First-principles data

Ru on Zr's site in monoclinic ZrO2 in P21/c (charge -1, spin 1/2, about C1 symmetry, nucleus: Zr with 7 O at 2.05 to 2.27 Å, 3.17 Å from the atom with the most spin) was studied in r2SCAN on HSE06 geometries (remark: not checked against measurements), where its quadrupolar coupling constant of ⁹¹Zr equals -20.6 MHz.